Calculated properties

| crystal | case | theory | remark | lower bound on log10 of the ratio of uptake rates, Ru(0001) to ZrO₂, at 150 °C | lower bound on log10 of the ratio of uptake rates, Ru(0001) to ZrO₂, at 250 °C | lower bound on log10 of the ratio of uptake rates, Ru(0001) to ZrO₂, at 350 °C | upper bound on log10 of the uptake-rate ratio, Ru(0001) to ZrO₂, at 150 °C | upper bound on log10 of the uptake-rate ratio, Ru(0001) to ZrO₂, at 250 °C | upper bound on log10 of the uptake-rate ratio, Ru(0001) to ZrO₂, at 350 °C |
|---|---|---|---|---|---|---|---|---|---|
| bare Ru(0001) vs. monoclinic ZrO₂(1̄11) hydroxylated to 4.5 nm⁻² bridging OH | initial uptake of tris(acetylacetonato)ruthenium with no inhibitor, precursor partial pressure 10 Pa | transition-state theory on rev-vdW-DF2//r2SCAN+rVV10 (no better than guessing on published processes) | this method missed its lab check on sticking probabilities; first steps on ideal surfaces, not a film's selectivity; the limits are for a further step that takes 1 s or no time; this approach missed its lab check on selectivity; uptake on Ru(0001) may be too high; uptake on ZrO2 may be too high | 4.9 | 5.8 | 6.3 | 7.9 | 8.0 | 8.0 |